First-principles data

As2Se3 in non-crystalline form, reaction As-Se + NH3 → As-NH2 + H-Se of one molecule with one As-Se bond, in the product structure for one 2.46 Å bond of the attacked AsSe3 unit, selected for low transition-state energy, the leaving Se bridging 2 As at an angle of 91° by r2SCAN+rVV10 (remark: a learned potential made the glass) → Bader effective charge of the As being attacked 0.87 e, Bader charge on the leaving Se atom -0.14 e, q_Bader(N of the molecule) -1.30 e, Bader charge on the transferred H atom -0.04 e